First-principles data

NiZnGaAl (F-43m) by r2SCAN -> ρ 6.909 g/cc, mean distance to the closest neighbouring atom 2.583 Å, length of lattice vector a 5.965 Å, mean bond length between the Zn site and its 8 nearest neighbours 2.583 Å
PtAl3 (Pmmn) by r2SCAN -> ρ 7.398 g/cc, mean distance to the closest neighbouring atom 2.599 Å, length of lattice vector a 2.868 Å, lattice constant b 3.901 Å, length of lattice vector c 11.08 Å, mean bond length between the Pt site and its 12 nearest neighbours 2.790 Å
Mg2PbSiP4 (No. 82) by r2SCAN -> ρ 3.592 g/cc, mean distance to the closest neighbouring atom 2.373 Å, length of lattice vector a 5.826 Å, length of lattice vector c 11.11 Å, mean bond length between the P site and its 4 nearest neighbours 2.491 Å
ordered Hf1.5Ti0.5CN (No. 65) by r2SCAN -> ρ 11.41 g/cc, mean distance to the closest neighbouring atom 2.235 Å, length of lattice vector a 6.414 Å, lattice constant b 8.979 Å, length of lattice vector c 3.213 Å, mean bond length between the Ti site and its 6 nearest neighbours 2.244 Å
BeZnSnSiAs4 (No. 82) by r2SCAN -> ρ 4.923 g/cc, mean distance to the closest neighbouring atom 2.369 Å, length of lattice vector a 5.582 Å, length of lattice vector c 11.28 Å, mean bond length between the Sn site and its 4 nearest neighbours 2.593 Å
ordered Ti3Mo1.5W0.5Al (No. 107) by r2SCAN -> ρ 7.017 g/cc, mean distance to the closest neighbouring atom 2.701 Å, length of lattice vector a 4.569 Å, length of lattice vector c 18.43 Å, average distance from Mo to its 14 nearest neighbors 2.923 Å, average distance from W to its 14 nearest neighbors 2.921 Å
Ni6In2C (Fm-3m) by r2SCAN -> ρ 9.277 g/cc, mean distance to the closest neighbouring atom 2.066 Å, length of lattice vector a 7.519 Å, mean bond length between the In site and its 12 nearest neighbours 2.659 Å
MoNiAl2 (P4/mmm) by r2SCAN -> ρ 6.413 g/cc, mean distance to the closest neighbouring atom 2.634 Å, length of lattice vector a 3.913 Å, length of lattice vector c 3.527 Å, mean bond length between the Ni site and its 12 nearest neighbours 2.679 Å
ordered LiMgSb0.5As0.5 (No. 99) by HSE06 -> ρ 3.241 g/cc, mean distance to the closest neighbouring atom 2.676 Å, length of lattice vector a 4.382 Å, length of lattice vector c 6.913 Å, mean bond length between the As site and its 9 nearest neighbours 2.915 Å
Sc2NiBi (No. 38) by r2SCAN -> ρ 7.040 g/cc, mean distance to the closest neighbouring atom 2.654 Å, length of lattice vector a 3.999 Å, lattice constant b 3.942 Å, length of lattice vector c 10.70 Å, mean bond length between the Bi site and its 9 nearest neighbours 2.939 Å
TiAg4Al (No. 65) by r2SCAN -> ρ 8.489 g/cc, mean distance to the closest neighbouring atom 2.767 Å, length of lattice vector a 4.698 Å, lattice constant b 8.983 Å, length of lattice vector c 4.694 Å, mean bond length between the Ag site and its 14 nearest neighbours 2.970 Å
BaPb2F6 (No. 71) by r2SCAN -> ρ 6.785 g/cc, mean distance to the closest neighbouring atom 2.566 Å, length of lattice vector a 4.264 Å, lattice constant b 6.008 Å, length of lattice vector c 12.72 Å, mean bond length between the Ba site and its 8 nearest neighbours 2.658 Å
InCu3 (No. 187) by r2SCAN -> ρ 8.735 g/cc, mean distance to the closest neighbouring atom 2.575 Å, length of lattice vector a 2.845 Å, length of lattice vector c 8.286 Å, mean bond length between the In site and its 12 nearest neighbours 2.817 Å
ordered ScMg0.5Zn0.5 (No. 123) by r2SCAN -> ρ 3.563 g/cc, mean distance to the closest neighbouring atom 2.949 Å, length of lattice vector a 3.394 Å, length of lattice vector c 7.267 Å, mean bond length between the Mg site and its 8 nearest neighbours 3.148 Å
ordered SrS0.5Te0.5 (No. 160) by r2SCAN -> ρ 4.258 g/cc, mean distance to the closest neighbouring atom 3.136 Å, length of lattice vector a 4.423 Å, length of lattice vector c 23.13 Å, mean bond length between the Sr site and its 6 nearest neighbours 3.203 Å
WPt2Se4Te2 (C2/m) by rVV10 -> ρ 8.702 g/cc, mean distance to the closest neighbouring atom 2.610 Å, length of lattice vector a 6.869 Å, lattice constant b 11.38 Å, length of lattice vector c 5.594 Å, conventional-cell β 92.53 degrees
TiPdAl (P-62m) by PBEsol -> ρ 6.596 g/cc, mean distance to the closest neighbouring atom 2.632 Å, length of lattice vector a 7.340 Å, length of lattice vector c 2.934 Å, mean bond length between the Pd site and its 11 nearest neighbours 2.723 Å
Mg3Hf5ZrIn3 (No. 2) by r2SCAN -> ρ 9.092 g/cc, length of lattice vector c 7.616 Å, average distance from Zr to its 12 nearest neighbors 3.118 Å, average distance from Hf to its 12 nearest neighbors 3.112 Å
Hf3Ru2Pt (No. 123) by r2SCAN -> ρ 14.91 g/cc, mean distance to the closest neighbouring atom 2.809 Å, length of lattice vector a 3.217 Å, length of lattice vector c 10.04 Å, mean bond length between the Pt site and its 8 nearest neighbours 2.873 Å
LiVI3 (No. 194) by HSE06 (remark: not the ground state) -> ρ 3.904 g/cc, mean distance to the closest neighbouring atom 3.062 Å, length of lattice vector a 7.878 Å, length of lattice vector c 6.943 Å, mean bond length between the Li site and its 12 nearest neighbours 4.051 Å
Ta2MoSi6 (No. 21) by r2SCAN -> ρ 8.224 g/cc, mean distance to the closest neighbouring atom 2.549 Å, length of lattice vector a 4.701 Å, lattice constant b 8.244 Å, length of lattice vector c 6.527 Å, mean bond length between the Mo site and its 10 nearest neighbours 2.663 Å
Mg3TlN (No. 221) by r2SCAN -> ρ 5.868 g/cc, mean distance to the closest neighbouring atom 2.356 Å, length of lattice vector a 4.352 Å, mean bond length between the Tl site and its 12 nearest neighbours 3.077 Å
ordered MgSe0.5S0.5 (No. 156), 4:4 superlattice by r2SCAN -> ρ 2.724 g/cc, mean distance to the closest neighbouring atom 2.489 Å, length of lattice vector a 4.118 Å, length of lattice vector c 26.50 Å, average distance from Se to its 4 nearest neighbors 2.548 Å, average distance from S to its 4 nearest neighbors 2.473 Å
TaTe2H (No. 160) by HSE06+D3 -> ρ 9.037 g/cc, mean distance to the closest neighbouring atom 2.432 Å, length of lattice vector a 3.561 Å, length of lattice vector c 21.94 Å, mean bond length between the Te site and its 6 nearest neighbours 2.810 Å
Al8CoPtNi2 (No. 12) by r2SCAN -> ρ 5.994 g/cc, mean distance to the closest neighbouring atom 2.486 Å, length of lattice vector a 7.939 Å, lattice constant b 7.938 Å, length of lattice vector c 5.526 Å, conventional-cell β 110.9 degrees
ordered Hf0.8Ti0.2S1.2Se0.8 (No. 156) by r2SCAN+D3(BJ) -> ρ 6.152 g/cc, mean distance to the closest neighbouring atom 2.551 Å, length of lattice vector a 3.640 Å, length of lattice vector c 29.88 Å, mean bond length between the Ti site and its 6 nearest neighbours 2.522 Å
In3Ga3Sb2AsP3 (No. 8) by r2SCAN -> ρ 5.128 g/cc, mean distance to the closest neighbouring atom 2.482 Å, length of lattice vector a 15.66 Å, lattice constant b 4.182 Å, length of lattice vector c 9.914 Å, conventional-cell β 105.7 degrees
Rh3Al (No. 139) by r2SCAN -> ρ 10.20 g/cc, mean distance to the closest neighbouring atom 2.671 Å, length of lattice vector a 3.831 Å, length of lattice vector c 7.448 Å, mean bond length between the Rh site and its 12 nearest neighbours 2.684 Å; vs expt.: Rh3Al (phase not stated): density = 10.089 g/cm³ (X-ray)
CdSe (P42/mnm) by r2SCAN -> ρ 5.240 g/cc, mean distance to the closest neighbouring atom 2.630 Å, length of lattice vector a 7.449 Å, length of lattice vector c 4.373 Å, mean bond length between the Cd site and its 4 nearest neighbours 2.661 Å; vs expt.: CdSe (wurtzite, P63mc): density = 5.63 g/cm³
HfZnIn2 (No. 123) by r2SCAN -> ρ 9.971 g/cc, mean distance to the closest neighbouring atom 3.030 Å, length of lattice vector a 4.294 Å, length of lattice vector c 4.277 Å, mean bond length between the Hf site and its 12 nearest neighbours 3.032 Å
SrEuIr4Ge4 (No. 65) by PBEsol -> ρ 11.84 g/cc, mean distance to the closest neighbouring atom 2.608 Å, length of lattice vector a 5.880 Å, lattice constant b 10.54 Å, length of lattice vector c 5.881 Å, mean bond length between the Eu site and its 16 nearest neighbours 3.290 Å
NbW4TiC6 (No. 187) by r2SCAN -> ρ 12.34 g/cc, mean distance to the closest neighbouring atom 2.191 Å, length of lattice vector a 2.947 Å, length of lattice vector c 16.97 Å, mean bond length between the Ti site and its 6 nearest neighbours 2.234 Å